Simulation summary

1. Ba7Al4Ge9 (Fmm2, #42), geometry optimized at the r²SCAN level, axis convention c < a < b: DFT (r2SCAN) ballistic conductance per unit area across the (111) plane 0.145 ×10¹⁵ S/m²
2. Al2NiSc (Cmcm, #63), relaxed using the r2SCAN functional, a the shortest axis and b the longest: LAK ballistic conductance per unit area across the (001) plane 0.350 ×10¹⁵ S/m², ballistic conductance per unit area across the (100) plane 0.552 ×10¹⁵ S/m², ballistic conductance per unit area across the (010) plane 0.415 ×10¹⁵ S/m², ballistic conductance per unit area across the (110) plane 0.559 ×10¹⁵ S/m², ballistic conductance per unit area across the (101) plane 0.505 ×10¹⁵ S/m², ballistic conductance per unit area across the (011) plane 0.407 ×10¹⁵ S/m²
3. B2 IrAl (Pm-3m): DFT (PBEsol) (remark: not checked against measurements) ballistic conductance per unit area across the (001) plane 0.342 ×10¹⁵ S/m², ballistic conductance per unit area across the (110) plane 0.323 ×10¹⁵ S/m², ballistic conductance per unit area across the (111) plane 0.326 ×10¹⁵ S/m², average Sharvin conductance per unit area over all plane orientations 0.328 ×10¹⁵ S/m²
4. Cr2B (I4/mcm), r2SCAN structure: DFT (PBEsol) (remark: the lattice has imaginary phonons at 295 K in one or more functionals) ballistic conductance per unit area across the (001) plane 1.22 ×10¹⁵ S/m², ballistic conductance per unit area across the (100) plane 0.740 ×10¹⁵ S/m², ballistic conductance per unit area across the (110) plane 0.775 ×10¹⁵ S/m², ballistic conductance per unit area across the (101) plane 1.06 ×10¹⁵ S/m², ballistic conductance per unit area across the (111) plane 0.996 ×10¹⁵ S/m²
5. LiGe (I41/a, #88), crystal structure from r2SCAN: DFT (r2SCAN) (remark: its Fermi surface is small, so slight doping could change this greatly) ballistic conductance per unit area across the (001) plane 0.0418 ×10¹⁵ S/m², ballistic conductance per unit area across the (100) plane 0.0481 ×10¹⁵ S/m², ballistic conductance per unit area across the (110) plane 0.0485 ×10¹⁵ S/m², ballistic conductance per unit area across the (101) plane 0.0447 ×10¹⁵ S/m², ballistic conductance per unit area across the (111) plane 0.0456 ×10¹⁵ S/m²
6. FeB-type TiSi (Pnma): LAK (remark: not checked against measurements) ballistic conductance per unit area across the (111) plane 0.239 ×10¹⁵ S/m², average Sharvin conductance per unit area over all plane orientations 0.236 ×10¹⁵ S/m²
7. WCoB (Pnma, #62), r²SCAN meta-GGA geometry, axes labelled c, a, b from longest to shortest: r2SCAN+SOC ballistic conductance per unit area across the (001) plane 0.146 ×10¹⁵ S/m², ballistic conductance per unit area across the (100) plane 0.154 ×10¹⁵ S/m², ballistic conductance per unit area across the (010) plane 0.228 ×10¹⁵ S/m², ballistic conductance per unit area across the (110) plane 0.212 ×10¹⁵ S/m², ballistic conductance per unit area across the (101) plane 0.158 ×10¹⁵ S/m², ballistic conductance per unit area across the (011) plane 0.220 ×10¹⁵ S/m²
8. 6H-CaAlSi, crystal structure from r2SCAN: DFT (PBEsol) ballistic conductance per unit area across the (0001) plane 0.200 ×10¹⁵ S/m², ballistic conductance per unit area across the (10-10) plane 0.401 ×10¹⁵ S/m², ballistic conductance per unit area across the (11-20) plane 0.399 ×10¹⁵ S/m², ballistic conductance per unit area across the (10-11) plane 0.400 ×10¹⁵ S/m²
9. MnP-type nickel monosilicide: DFT (r2SCAN) (remark: not checked against measurements) ballistic conductance per unit area across the (111) plane 0.612 ×10¹⁵ S/m², average Sharvin conductance per unit area over all plane orientations 0.598 ×10¹⁵ S/m²
10. AlB2-type niobium diboride (P6/mmm, #191): RPBE (remark: not checked against measurements) ballistic conductance per unit area across the (0001) plane 1.24 ×10¹⁵ S/m², ballistic conductance per unit area across the (10-10) plane 1.22 ×10¹⁵ S/m², ballistic conductance per unit area across the (11-20) plane 1.23 ×10¹⁵ S/m², ballistic conductance per unit area across the (10-11) plane 1.22 ×10¹⁵ S/m², average Sharvin conductance per unit area over all plane orientations 1.22 ×10¹⁵ S/m²
11. L10 PtZn (P4/mmm, #123): RPBE (remark: not checked against measurements) ballistic conductance per unit area across the (001) plane 0.829 ×10¹⁵ S/m², ballistic conductance per unit area across the (100) plane 0.644 ×10¹⁵ S/m², ballistic conductance per unit area across the (110) plane 0.590 ×10¹⁵ S/m², ballistic conductance per unit area across the (101) plane 0.695 ×10¹⁵ S/m², ballistic conductance per unit area across the (111) plane 0.655 ×10¹⁵ S/m², average Sharvin conductance per unit area over all plane orientations 0.681 ×10¹⁵ S/m²
12. Heusler ScPd2In, crystal structure from r2SCAN: DFT (PBEsol) (remark: the lattice has imaginary phonons at 295 K in one or more functionals) ballistic conductance per unit area across the (001) plane 0.691 ×10¹⁵ S/m², ballistic conductance per unit area across the (110) plane 0.753 ×10¹⁵ S/m², ballistic conductance per unit area across the (111) plane 0.803 ×10¹⁵ S/m²
13. Au2Ga (Cmc21, #36), relaxed using the r2SCAN functional, a the shortest axis and b the longest: LAK ballistic conductance per unit area across the (001) plane 0.283 ×10¹⁵ S/m², ballistic conductance per unit area across the (100) plane 0.320 ×10¹⁵ S/m², ballistic conductance per unit area across the (010) plane 0.297 ×10¹⁵ S/m², ballistic conductance per unit area across the (110) plane 0.318 ×10¹⁵ S/m², ballistic conductance per unit area across the (101) plane 0.312 ×10¹⁵ S/m², ballistic conductance per unit area across the (011) plane 0.288 ×10¹⁵ S/m²
14. NiAs-type niobium monosulfide, crystal structure from r2SCAN: r2SCAN+SOC (remark: the lattice has imaginary phonons at 295 K in one or more functionals) ballistic conductance per unit area across the (0001) plane 0.893 ×10¹⁵ S/m², ballistic conductance per unit area across the (10-10) plane 0.965 ×10¹⁵ S/m², ballistic conductance per unit area across the (11-20) plane 0.964 ×10¹⁵ S/m², ballistic conductance per unit area across the (10-11) plane 0.958 ×10¹⁵ S/m²
15. Zr2Sb (I4/mmm, #139), crystal structure from r2SCAN: DFT (PBEsol) ballistic conductance per unit area across the (001) plane 0.330 ×10¹⁵ S/m², ballistic conductance per unit area across the (100) plane 0.549 ×10¹⁵ S/m², ballistic conductance per unit area across the (110) plane 0.504 ×10¹⁵ S/m², ballistic conductance per unit area across the (101) plane 0.541 ×10¹⁵ S/m², ballistic conductance per unit area across the (111) plane 0.502 ×10¹⁵ S/m²
16. Ba2Cu3P4 (Ibam, #72), geometry optimized at the r²SCAN level, axis convention c < a < b: DFT (r2SCAN) ballistic conductance per unit area across the (111) plane 0.267 ×10¹⁵ S/m²
17. ScNiP (Pnma, #62), r²SCAN meta-GGA geometry, axes labelled c, a, b from longest to shortest: hybrid DFT (HSE06) (remark: its Fermi surface is small, so slight doping could change this greatly; this method found a gap on its coarse mesh, which may be false) ballistic conductance per unit area across the (001) plane 0.0112 ×10¹⁵ S/m², ballistic conductance per unit area across the (100) plane 0.00925 ×10¹⁵ S/m², ballistic conductance per unit area across the (010) plane 0.0229 ×10¹⁵ S/m², ballistic conductance per unit area across the (110) plane 0.0204 ×10¹⁵ S/m², ballistic conductance per unit area across the (101) plane 0.0111 ×10¹⁵ S/m², ballistic conductance per unit area across the (011) plane 0.0211 ×10¹⁵ S/m²
18. cubic zirconium trialuminide, crystal structure from r2SCAN: DFT (r2SCAN) ballistic conductance per unit area across the (001) plane 0.771 ×10¹⁵ S/m², ballistic conductance per unit area across the (110) plane 0.769 ×10¹⁵ S/m², ballistic conductance per unit area across the (111) plane 0.762 ×10¹⁵ S/m²
19. 2H Cu3Al martensite, with lattice parameters ordered a < b: hybrid DFT (HSE06) (remark: not checked against measurements) ballistic conductance per unit area across the (001) plane 0.934 ×10¹⁵ S/m², ballistic conductance per unit area across the (100) plane 1.06 ×10¹⁵ S/m², ballistic conductance per unit area across the (010) plane 0.949 ×10¹⁵ S/m², ballistic conductance per unit area across the (110) plane 1.01 ×10¹⁵ S/m², ballistic conductance per unit area across the (101) plane 1.02 ×10¹⁵ S/m², ballistic conductance per unit area across the (011) plane 0.964 ×10¹⁵ S/m²
20. Y3Os (Pnma, #62), geometry optimized at the r²SCAN level, axis convention c < a < b: r2SCAN+SOC ballistic conductance per unit area across the (111) plane 0.192 ×10¹⁵ S/m²
21. NaSn5 (P-421m, #113), crystal structure from r2SCAN: DFT (PBEsol) ballistic conductance per unit area across the (001) plane 0.0557 ×10¹⁵ S/m², ballistic conductance per unit area across the (100) plane 0.296 ×10¹⁵ S/m², ballistic conductance per unit area across the (110) plane 0.341 ×10¹⁵ S/m², ballistic conductance per unit area across the (101) plane 0.249 ×10¹⁵ S/m², ballistic conductance per unit area across the (111) plane 0.309 ×10¹⁵ S/m²
22. Rb2SbBr6 (rubidium hexabromoantimonate(IV)) (Fm-3m, #225), crystal structure from r2SCAN: LAK (remark: without dispersion, so weakly bound layers or chains may lie too far apart) ballistic conductance per unit area across the (001) plane 0.102 ×10¹⁵ S/m², ballistic conductance per unit area across the (110) plane 0.117 ×10¹⁵ S/m², ballistic conductance per unit area across the (111) plane 0.123 ×10¹⁵ S/m²
23. C15 Al2Ca: TASK (remark: not checked against measurements) ballistic conductance per unit area across the (001) plane 0.623 ×10¹⁵ S/m², ballistic conductance per unit area across the (110) plane 0.610 ×10¹⁵ S/m², ballistic conductance per unit area across the (111) plane 0.572 ×10¹⁵ S/m², average Sharvin conductance per unit area over all plane orientations 0.611 ×10¹⁵ S/m²
24. Nb2B3 (Cmcm): TASK (remark: not checked against measurements) ballistic conductance per unit area across the (111) plane 0.728 ×10¹⁵ S/m², average Sharvin conductance per unit area over all plane orientations 0.693 ×10¹⁵ S/m²